1. Cs2RbScF6 (Fm-3m), (110) surface, 13.2 Å film: r2SCAN+SOC electron affinity 1.0 eV
2. CoSn, (10-10)-oriented slab, thickness ~10 Å, Si replacing the outermost Sn atoms: BEEF-vdW net magnetic moment 0.2 μB per atom
3. SrMg2In6 (Immm), (100) surface, 4.4 Å film: r²SCAN mean distance to the nearest neighbour 2.959 Å, distance between the film's outermost nuclei 3.717 Å, shortest distance between two atoms 2.868 Å
4. Bi<sub>3</sub>TaO<sub>7</sub> (C222<sub>1</sub>), Mo<sub>Ta</sub>, 1-in-4 replacement: GGA-PBEsol substitution energy 3.7 eV
5. PdSnSe3 (P21/m): DFT-LDA (remark: doubtful: it includes the strain energy of another functional's geometry) formation energy -0.3 eV per atom
6. La<sub>2</sub>Pt<sub>3</sub>AgSi<sub>4</sub> (P-4m2), Si<sub>Pt</sub>[0] (5-fold site), 40-atom simulation cell: HSE density of states within about 0.4 eV of the Fermi level 0.310 states/eV per atom
7. BaZn<sub>2</sub>AlSn(100) surface (I4mm), 4.6 Å thick film: r²SCAN mean distance to the nearest neighbour 2.781 Å, distance between the film's outermost nuclei 2.634 Å, shortest distance between two atoms 2.537 Å
8. La<sub>2</sub>GeBr<sub>2</sub> (P-3m1), Br<sub>La</sub>[0], 35-atom supercell, elemental reference states: r2SCAN+rVV10 formation energy 3.3 eV
9. Nb<sub>5</sub>Fe<sub>4</sub>Si<sub>4</sub> (I4/m), V<sub>Si</sub>[0], 26-atom simulation cell: GGA-PBEsol (remark: doubtful) density of states within about 0.4 eV of the Fermi level 0.788 states/eV per atom, spin polarisation near the Fermi level 0.17 %, net spin moment of the cell 1.899 μB, largest spin moment on one atom 1.079 μB
10. Pd<sub>4</sub>Cu<sub>5</sub>(010) surface (Immm), 8.0 Å thick film: TASK work function 4.1 eV
11. Ni<sub>3</sub>InSn<sub>2</sub> (P6/mmm), Pb<sub>In</sub>, 1-in-6 replacement: GGA-PBEsol substitution energy 0.7 eV
12. Sr2AuP (R3m): HSE calculated band gap 1.1 eV
13. TaAu<sub>4</sub> (I4/mmm): HSE density of states within about 0.4 eV of the Fermi level 0.360 states/eV per atom
14. Cs2KRhCl6 (Fm-3m): DD-RSH-CAM calculated widest gap near the Fermi level 6.109 eV, calculated gap between filled and empty levels 6.109 eV
15. chalcopyrite ZnSnAs2 (I-42d), Ca substituting for Zn, 1 in 8: HSE substitution energy -0.4 eV
16. PtAu(10-10) surface (P6<sub>3</sub>/mmc), 7.3 Å thick film: r²SCAN mean distance to the nearest neighbour 2.748 Å, distance between the film's outermost nuclei 5.181 Å, shortest distance between two atoms 2.716 Å
17. Mg<sub>2</sub>Rh (Cmcm): WC calculated band gap 0.0 eV
18. Nb4Co5Sb5 (I-4): DSH calculated widest gap near the Fermi level 1.095 eV, calculated gap between filled and empty levels 1.095 eV
19. Ir<sub>3</sub>Co (R-3m): GGA-PBEsol lattice constant a 2.675 Å, lattice constant c 25.70 Å, density 19.87 g/cm³, mean distance to the nearest neighbour 2.592 Å, shortest distance between two atoms 2.564 Å
20. PtPdNi<sub>2</sub> (Cm), V<sub>Pt</sub>[0], 36-atom simulation cell: GGA-PBEsol (remark: doubtful: it relaxed to a cell whose proportions differ from the given one's by over 8%) density of states within about 0.4 eV of the Fermi level 1.523 states/eV per atom, spin polarisation near the Fermi level -53.79 %, net spin moment of the cell 18.43 μB, largest spin moment on one atom 0.855 μB
21. L12 Fe<sub>3</sub>Ge, Ta<sub>Ge</sub>, 1-in-8 replacement: GGA-PBEsol substitution energy 0.6 eV
22. Pt2Rh3RuIr (Cm, no. 8): BEEF-vdW volume 15 Å³ per atom
23. V4WRu (Cmmm), (100) surface, 10.5 Å film: r²SCAN density of states within about 0.2 eV of the Fermi level 0.825 states/eV per atom
24. La<sub>2</sub>Ru<sub>2</sub>Zn (C2/m), Zn<sub>i</sub>[0], 30-atom supercell, elemental reference states: r2SCAN+SOC (remark: doubtful: it includes the strain energy of another functional's geometry) formation energy 1.4 eV